Calculations on CsOsF6 in R-3m with mBEEF yield a volume of 18.8 A^3/atom.
With DFT-HSE06, we obtain for Ag$_{2}$SiSe$_{3}$ (010) in P2$_{1}$/c (10.3 Å film) a surface energy γ of 0.24 J/m2.
Calculations on L12 Ni$_{3}$Ge with r2SCAN+rVV10 yield a DOS within ~0.4 eV of E$_{F}$ of 0.634 states/eV per atom.
Calculations on AuAg$_{5}$Pt$_{9}$ in Cm with SOGGA (remark: doubtful: it includes the strain energy of another functional's geometry) yield an alloy formation enthalpy from the R$\bar{3}$m parent compounds Pt$_{3}$Au$_{2}$ and Pt$_{3}$Ag$_{2}$ of -4.745 meV/atom.
Calculations on the (101) surface of CaSc4Zn5 in P4/mmm (13.2 Å film) with DFT-PBEsol yield a calculated band gap E$_{g}$ of 0.00 eV.
With DFT-HSE06, we obtain for Cu$_{2}$La$_{2}$O$_{5}$ in C2/m a DOS within ~0.2 eV of E$_{F}$ of 0.149 states/eV per atom.
With N12, we obtain for HfCuP$_{2}$ (100) in P4/nmm (10.6 Å film) (remark: doubtful: it includes the strain energy of another functional's geometry) a surface energy γ of 1.63 J/m2.
With HSE12s, we obtain for a neutral cobalt vacancy in Co$_{2}$CuO$_{4}$ spinel (28-atom cell) a net μ$_{spin}$ per cell of 7 Bohr magnetons and a largest single-site spin moment (m$_{max}$) of 0.868 Bohr magnetons.